Computed values

LiScZr2N4 (R-3m) / hybrid DFT (HSE06) / computed energy gap 2.31 eV